First-principles data

crystal	theory	remark	distance to the nearest Co atom (at the easiest hop's saddle) [Å]	height above the clean surface's outermost atom (at the easiest hop's saddle) [Å]	Bader charge (at the easiest hop's saddle) [e]	magnitude of its Hirshfeld spin moment (at the easiest hop's saddle) [μB]
isolated Mo adatom on Mo-doped Co(0001) (25% substitution in the first layer)	RPBE	the added element's arrangement is assumed	2.20	1.74	0.24	0.12